Simulation summary

TiSOCl6 in P-1 (-3% biaxial strain in the (001) plane) was studied in r²SCAN+D3(BJ), where its volume equals 23.5 Å³/atom.